When Sn2GeSi5 (space group P-42m) (+1.5% [110] uniaxial strain) is calculated with r²SCAN, the unit-cell parameter a is 5.776 Å, the c lattice constant is 5.748 Å, the crystallographic density Dx is 3.901 g/cm3, the mean distance to the closest neighbouring atom is 2.450 Å, the shortest bond length from Sn to its first coordination sphere is 2.565 Å and the longest Sn–X distance (X = first-shell neighbor) is 2.575 Å.